Relaxed structures from a DFT study of Ni on In's site at the P core of the Lomer edge dislocation in InP (F-43m)

They can include metastable forms and reference structures, such as a clean host or a free molecule. Learned potentials proposed many of the starting structures, and made any amorphous part.

The defect in the dipole's cell (In279NiP280, charge -1, net moment 2 μB), relaxed in r2SCAN:
560
Lattice="20.6708 -20.9767 -2.0937 20.6722 20.9767 2.0832 0 0 16.707" pbc="T T T"
In 20.698 -18.762 -0.005
P 22.858 -17.259 -0.006
P 18.725 -17.21 -0.005
In 21.257 -12.774 -0.006
In 25.394 -12.801 -0.007
In 17.198 -12.65 -0.003
In 13.105 -12.484 -0.025
P 23.344 -11.261 -0.006
P 27.553 -11.346 -0.007
P 19.275 -11.205 -0.004
P 11.018 -11.099 -0.007
P 15.207 -11.121 -0.012
In 8.951 -6.919 -0.002
In 13.092 -6.918 -0.004
In 17.186 -6.838 -0.003
In 21.202 -6.741 -0.005
In 25.364 -6.727 -0.007
In 29.584 -6.644 -0.006
In 33.8 -6.646 -0.007
P 11.021 -5.535 -0.003
P 6.933 -5.434 -0.002
P 15.111 -5.435 -0.004
P 19.124 -5.233 -0.005
P 23.238 -5.226 -0.006
P 27.42 -5.166 -0.009
P 35.972 -5.177 -0.007
P 31.693 -5.056 -0.006
In 9.654 -1.225 -0.003
In 12.393 -1.226 -0.003
In 1.567 -0.766 -0.001
In 5.724 -0.846 -0.002
In 16.324 -0.846 -0.005
In 20.485 -0.765 -0.008
In 24.706 -0.722 -0.015
In 38.698 -0.733 -0.011
In 29.033 -0.566 -0.026
In 34.408 -0.642 -0.014
In 29.93 2.736 1.955
P 27.829 4.073 2.039
P 20.228 -20.209 2.083
In 23.12 -15.783 2.083
In 18.997 -15.743 2.083
P 25.278 -14.31 2.082
P 21.107 -14.249 2.084
P 17.109 -14.085 2.085
In 19.291 -9.758 2.085
In 23.364 -9.756 2.082
In 27.549 -9.793 2.082
In 11.021 -9.699 2.082
In 15.205 -9.712 2.077
P 8.922 -8.326 2.085
P 13.119 -8.326 2.083
P 17.26 -8.267 2.082
P 25.453 -8.251 2.082
P 21.31 -8.222 2.083
P 29.622 -8.203 2.082
In 11.023 -4.127 2.086
In 7.064 -4.017 2.086
In 14.982 -4.017 2.084
In 18.9 -3.768 2.083
In 23.026 -3.734 2.08
In 36.121 -3.66 2.081
In 27.282 -3.636 2.071
In 31.688 -3.497 2.08
P 9.072 -2.576 2.086
P 12.973 -2.577 2.086
P 5.255 -2.279 2.087
P 16.791 -2.281 2.083
P 20.884 -2.223 2.081
P 25.054 -2.202 2.075
P 38.34 -2.208 2.078
P 29.381 -2.084 2.063
P 34.023 -2.116 2.079
In 8.505 2.009 2.086
In 13.544 2.008 2.085
In 4.21 2.182 2.087
In 17.84 2.182 2.083
In 22.025 2.215 2.08
In 26.125 2.254 2.065
In 37.275 2.251 2.077
In 33.456 2.756 2.06
P 11.023 3.209 2.086
P 6.458 3.612 2.086
P 15.588 3.611 2.085
P 19.861 3.717 2.082
P 23.997 3.767 2.077
P 35.569 4.069 2.077
P 31.686 4.475 2.056
In 8.944 8.012 2.086
In 13.102 8.011 2.085
In 17.325 8.172 2.083
In 21.463 8.199 2.08
In 25.527 8.308 2.063
In 29.586 8.514 2.07
P 11.023 9.608 2.086
P 15.165 9.628 2.085
P 19.375 9.711 2.083
P 23.449 9.762 2.075
P 27.489 9.874 2.078
In 25.529 14.143 2.081
In 17.358 14.24 2.085
In 21.516 14.233 2.083
P 19.48 15.749 2.084
P 23.591 15.748 2.083
P 30.571 1.403 4.129
In 27.709 5.487 4.139
In 20.697 -18.763 4.172
P 22.857 -17.259 4.171
P 18.723 -17.21 4.172
In 21.259 -12.772 4.172
In 25.394 -12.801 4.171
In 17.199 -12.653 4.175
In 13.122 -12.463 4.174
P 23.346 -11.259 4.172
P 27.553 -11.345 4.171
P 19.276 -11.206 4.173
P 11.019 -11.1 4.172
P 15.221 -11.107 4.173
In 8.951 -6.921 4.173
In 13.093 -6.921 4.172
In 17.182 -6.845 4.173
In 21.203 -6.74 4.17
In 25.366 -6.724 4.168
In 29.584 -6.643 4.17
In 33.802 -6.647 4.169
P 11.022 -5.537 4.173
P 6.933 -5.435 4.174
P 15.111 -5.436 4.172
P 19.12 -5.237 4.171
P 23.239 -5.223 4.169
P 27.423 -5.159 4.164
P 35.972 -5.175 4.171
P 31.694 -5.055 4.169
In 9.653 -1.224 4.174
In 12.393 -1.225 4.174
In 1.565 -0.766 4.176
In 5.723 -0.846 4.175
In 16.323 -0.847 4.172
In 20.483 -0.767 4.17
In 24.699 -0.73 4.165
In 38.695 -0.734 4.167
In 28.986 -0.633 4.165
In 34.405 -0.64 4.165
P 7.935 0.618 4.174
P 14.11 0.617 4.173
P 3.752 0.737 4.176
P 18.294 0.736 4.171
P 22.489 0.767 4.169
P 26.707 0.833 4.164
P 36.683 0.828 4.168
P 32.801 1.384 4.164
In 11.023 4.805 4.174
In 6.652 5.105 4.175
In 15.394 5.104 4.173
In 19.598 5.191 4.17
In 23.722 5.229 4.165
In 35.68 5.499 4.167
In 31.684 5.804 4.156
P 8.92 6.445 4.175
P 13.125 6.444 4.174
P 17.438 6.664 4.173
P 21.611 6.725 4.17
P 25.61 6.886 4.16
P 29.589 7.131 4.164
P 33.786 7.125 4.165
In 11.022 11.173 4.175
In 15.168 11.18 4.173
In 19.356 11.214 4.171
In 23.428 11.211 4.164
In 27.5 11.276 4.166
P 17.267 12.719 4.174
P 25.447 12.72 4.168
P 13.095 12.772 4.175
P 21.409 12.75 4.169
In 19.699 17.237 4.172
In 23.818 17.211 4.171
P 21.835 18.755 4.171
P 27.813 4.074 6.248
P 20.227 -20.21 6.26
In 23.119 -15.784 6.26
In 18.994 -15.744 6.262
P 21.106 -14.25 6.26
P 25.277 -14.311 6.258
P 17.105 -14.087 6.264
In 19.292 -9.757 6.261
In 23.366 -9.753 6.259
In 27.549 -9.791 6.259
In 11.022 -9.698 6.261
In 15.204 -9.713 6.27
P 8.922 -8.326 6.261
P 13.119 -8.325 6.261
P 17.259 -8.267 6.264
P 21.311 -8.22 6.259
P 25.455 -8.246 6.26
P 29.621 -8.201 6.259
In 11.022 -4.128 6.261
In 7.064 -4.017 6.262
In 14.981 -4.018 6.26
In 18.899 -3.769 6.258
In 23.023 -3.735 6.258
In 36.118 -3.657 6.258
In 27.273 -3.65 6.259
In 31.691 -3.503 6.26
P 9.072 -2.576 6.261
P 12.973 -2.578 6.262
P 5.255 -2.28 6.263
P 16.79 -2.281 6.26
P 20.882 -2.224 6.258
P 25.051 -2.203 6.257
P 38.339 -2.208 6.256
P 29.373 -2.101 6.261
P 34.019 -2.109 6.26
In 8.504 2.009 6.263
In 13.543 2.008 6.262
In 4.208 2.182 6.264
In 17.837 2.181 6.26
In 22.019 2.213 6.258
In 26.112 2.249 6.256
In 37.275 2.25 6.257
In 29.915 2.752 6.261
In 33.457 2.754 6.265
P 11.022 3.209 6.262
P 6.457 3.612 6.263
P 15.587 3.611 6.262
P 19.859 3.717 6.26
P 23.991 3.766 6.257
P 35.567 4.068 6.26
P 31.687 4.471 6.26
In 8.943 8.013 6.263
In 13.101 8.012 6.263
In 17.322 8.173 6.261
In 21.459 8.2 6.258
In 25.517 8.318 6.251
In 29.584 8.517 6.255
P 11.022 9.609 6.264
P 15.163 9.629 6.262
P 19.372 9.712 6.26
P 23.441 9.768 6.255
P 27.486 9.875 6.256
In 25.529 14.141 6.256
In 17.358 14.241 6.262
In 21.518 14.23 6.258
P 19.481 15.748 6.26
P 23.591 15.747 6.258
In 20.694 -18.763 8.349
P 22.855 -17.26 8.348
P 18.719 -17.211 8.35
In 21.257 -12.773 8.349
In 25.393 -12.801 8.347
In 17.197 -12.65 8.35
P 23.344 -11.26 8.347
P 27.552 -11.346 8.346
P 19.275 -11.205 8.349
In 8.95 -6.919 8.349
In 13.092 -6.918 8.349
In 17.186 -6.837 8.348
In 21.203 -6.74 8.347
In 29.584 -6.642 8.348
In 33.8 -6.645 8.348
P 11.021 -5.535 8.35
P 6.932 -5.434 8.35
P 15.111 -5.435 8.349
P 19.124 -5.232 8.348
P 23.239 -5.224 8.347
P 35.97 -5.172 8.347
In 9.653 -1.226 8.35
In 16.322 -0.848 8.349
In 20.481 -0.768 8.348
In 24.697 -0.73 8.349
In 38.693 -0.734 8.345
P 18.293 0.735 8.348
P 22.487 0.766 8.347
P 26.705 0.834 8.348
P 36.681 0.828 8.346
In 19.596 5.191 8.348
In 23.719 5.23 8.348
P 17.437 6.664 8.35
P 21.608 6.725 8.347
P 25.605 6.89 8.344
P 29.587 7.133 8.346
In 19.355 11.215 8.349
In 23.426 11.214 8.345
In 27.5 11.277 8.345
P 25.446 12.72 8.345
P 21.406 12.752 8.347
In 19.698 17.237 8.348
In 23.817 17.211 8.347
P 21.834 18.755 8.348
In 13.102 -12.486 8.376
P 11.018 -11.096 8.351
P 15.205 -11.122 8.358
In 25.367 -6.722 8.35
P 27.424 -5.156 8.357
P 31.693 -5.053 8.351
In 12.392 -1.226 8.351
In 1.564 -0.767 8.353
In 5.723 -0.847 8.351
In 28.985 -0.63 8.356
In 34.402 -0.638 8.354
P 7.935 0.617 8.351
P 14.109 0.616 8.35
P 3.751 0.736 8.352
P 30.567 1.407 8.397
P 32.798 1.387 8.367
In 11.022 4.805 8.351
In 6.651 5.105 8.352
In 15.393 5.104 8.35
In 27.704 5.492 8.351
In 35.676 5.496 8.354
In 31.683 5.807 8.363
P 8.919 6.445 8.351
P 13.124 6.444 8.351
P 33.786 7.126 8.35
In 11.022 11.174 8.352
In 15.167 11.181 8.351
P 17.266 12.72 8.351
P 13.094 12.773 8.353
P 20.225 -20.21 10.437
In 23.117 -15.784 10.436
In 18.99 -15.744 10.439
P 21.103 -14.251 10.437
P 25.276 -14.311 10.435
P 17.106 -14.082 10.438
In 19.293 -9.757 10.437
In 23.364 -9.756 10.435
In 27.549 -9.793 10.435
In 11.019 -9.694 10.439
In 15.21 -9.702 10.436
P 8.92 -8.323 10.438
P 13.119 -8.323 10.437
P 17.265 -8.26 10.436
P 25.453 -8.251 10.435
P 21.311 -8.221 10.435
P 29.622 -8.203 10.435
In 11.022 -4.128 10.439
In 7.063 -4.017 10.439
In 14.981 -4.017 10.437
In 18.9 -3.767 10.437
In 23.024 -3.735 10.436
In 36.117 -3.656 10.437
In 27.284 -3.631 10.449
In 31.685 -3.492 10.44
P 9.071 -2.576 10.439
P 12.972 -2.578 10.439
P 5.254 -2.28 10.44
P 16.79 -2.28 10.438
P 20.883 -2.223 10.438
P 25.051 -2.203 10.438
P 38.338 -2.207 10.434
P 34.019 -2.11 10.442
In 8.503 2.008 10.439
In 13.542 2.008 10.438
In 4.207 2.182 10.441
In 17.837 2.182 10.436
In 22.02 2.215 10.436
In 26.117 2.257 10.443
In 37.268 2.251 10.438
P 11.022 3.209 10.439
P 6.457 3.612 10.44
P 15.586 3.611 10.439
P 19.858 3.717 10.437
P 23.99 3.768 10.437
P 27.816 4.08 10.449
P 35.558 4.064 10.444
In 8.943 8.012 10.44
In 13.101 8.011 10.44
In 17.323 8.172 10.439
In 21.461 8.199 10.437
In 25.52 8.317 10.438
In 29.587 8.518 10.44
P 11.022 9.608 10.44
P 15.163 9.628 10.439
P 19.373 9.712 10.437
P 23.442 9.768 10.434
P 27.488 9.876 10.433
In 25.528 14.142 10.433
In 17.356 14.243 10.439
In 21.515 14.233 10.435
P 19.479 15.75 10.437
P 23.59 15.748 10.435
P 29.382 -2.072 10.464
In 33.441 2.754 10.48
P 31.68 4.482 10.465
In 29.917 2.75 10.566
In 20.685 -18.76 12.525
P 22.85 -17.26 12.524
P 18.706 -17.211 12.526
In 21.259 -12.773 12.525
In 25.394 -12.801 12.523
In 17.201 -12.649 12.527
In 13.124 -12.457 12.527
P 23.345 -11.261 12.524
P 27.553 -11.346 12.523
P 19.278 -11.204 12.526
P 11.019 -11.094 12.526
P 15.223 -11.103 12.526
In 8.95 -6.919 12.527
In 13.092 -6.918 12.526
In 17.185 -6.838 12.526
In 21.202 -6.741 12.524
In 25.364 -6.727 12.523
In 29.585 -6.643 12.523
In 33.799 -6.646 12.523
P 11.021 -5.535 12.527
P 6.932 -5.434 12.528
P 15.111 -5.435 12.526
P 19.123 -5.233 12.525
P 23.238 -5.226 12.524
P 27.421 -5.166 12.526
P 35.971 -5.177 12.522
P 31.693 -5.055 12.524
In 9.653 -1.225 12.527
In 12.392 -1.226 12.528
In 1.563 -0.766 12.531
In 5.723 -0.847 12.529
In 16.322 -0.847 12.527
In 20.481 -0.765 12.527
In 24.696 -0.725 12.528
In 38.69 -0.732 12.524
In 34.387 -0.633 12.538
P 7.935 0.617 12.528
P 14.109 0.616 12.526
P 3.751 0.736 12.529
P 18.293 0.736 12.524
P 22.487 0.767 12.522
P 26.697 0.827 12.521
P 36.676 0.824 12.523
In 11.023 4.805 12.528
In 6.651 5.105 12.528
In 15.395 5.103 12.528
In 19.601 5.19 12.528
In 23.727 5.232 12.531
In 35.677 5.506 12.527
P 8.919 6.444 12.528
P 13.126 6.443 12.528
P 17.44 6.663 12.527
P 21.612 6.724 12.525
P 25.612 6.889 12.527
P 29.586 7.134 12.523
P 33.75 7.093 12.548
In 11.022 11.173 12.528
In 15.167 11.181 12.527
In 19.354 11.215 12.525
In 23.423 11.217 12.521
In 27.499 11.278 12.522
P 17.265 12.72 12.526
P 25.445 12.722 12.521
P 13.094 12.772 12.529
P 21.404 12.754 12.523
In 19.697 17.237 12.526
In 23.817 17.211 12.524
P 21.833 18.755 12.525
In 29.025 -0.548 12.553
P 32.762 1.365 12.556
In 27.707 5.48 12.572
In 31.649 5.75 12.619
P 30.534 1.53 12.774
P 20.23 -20.209 14.614
In 23.118 -15.784 14.612
In 18.992 -15.744 14.612
P 21.104 -14.25 14.613
P 25.277 -14.311 14.612
P 17.108 -14.081 14.616
In 19.293 -9.757 14.615
In 23.365 -9.756 14.612
In 27.549 -9.793 14.612
In 11.02 -9.694 14.613
In 15.21 -9.702 14.617
P 8.921 -8.322 14.616
P 13.119 -8.323 14.615
P 17.265 -8.26 14.615
P 25.453 -8.251 14.612
P 21.311 -8.221 14.613
P 29.622 -8.203 14.612
In 11.022 -4.128 14.616
In 7.064 -4.017 14.616
In 14.981 -4.018 14.614
In 18.899 -3.767 14.613
In 23.023 -3.737 14.612
In 36.119 -3.663 14.611
In 27.281 -3.641 14.612
In 31.674 -3.497 14.613
P 9.072 -2.576 14.616
P 12.973 -2.578 14.616
P 5.255 -2.28 14.617
P 16.79 -2.281 14.614
P 20.883 -2.224 14.613
P 25.05 -2.207 14.611
P 38.339 -2.21 14.61
P 29.37 -2.096 14.611
P 34.019 -2.126 14.614
In 8.503 2.009 14.616
In 13.549 2.009 14.616
In 4.204 2.183 14.617
In 17.855 2.184 14.614
In 22.067 2.221 14.612
In 26.239 2.303 14.604
In 37.244 2.259 14.61
In 33.409 2.774 14.62
P 11.025 3.209 14.616
P 6.455 3.612 14.616
P 15.597 3.61 14.615
P 19.885 3.714 14.613
P 24.052 3.767 14.611
P 28.079 3.988 14.572
P 35.533 4.077 14.611
P 31.452 4.28 14.62
In 8.944 8.012 14.616
In 13.101 8.011 14.616
In 17.323 8.172 14.615
In 21.459 8.2 14.612
In 25.511 8.324 14.609
In 29.583 8.522 14.609
P 11.023 9.608 14.617
P 15.163 9.628 14.616
P 19.372 9.713 14.614
P 23.436 9.774 14.611
P 27.484 9.88 14.61
In 25.528 14.142 14.611
In 17.358 14.24 14.615
In 21.516 14.232 14.613
P 19.48 15.749 14.614
P 23.59 15.747 14.612
Ni 29.899 2.686 14.656
P 30.582 1.483 16.477
In 27.728 5.456 16.608
In 31.659 5.754 16.615
P 7.936 0.617 16.705
P 14.11 0.616 16.704
P 3.753 0.737 16.706
P 18.295 0.736 16.702
P 22.492 0.766 16.701
P 26.711 0.83 16.691
P 36.687 0.824 16.699
P 32.801 1.36 16.692
In 11.024 4.805 16.704
In 6.652 5.105 16.704
In 15.397 5.104 16.703
In 19.605 5.19 16.698
In 23.732 5.232 16.691
In 35.68 5.505 16.695
P 8.92 6.444 16.705
P 13.127 6.443 16.704
P 17.442 6.663 16.702
P 21.617 6.724 16.699
P 25.63 6.874 16.681
P 29.589 7.129 16.693
P 33.758 7.097 16.675
In 11.022 11.173 16.705
In 15.167 11.181 16.704
In 19.355 11.215 16.702
In 23.424 11.217 16.7
In 27.499 11.279 16.698
P 17.266 12.719 16.703
P 25.445 12.722 16.7
P 13.094 12.772 16.705
P 21.405 12.754 16.702
In 19.698 17.236 16.702
In 23.818 17.211 16.701
P 21.834 18.755 16.702
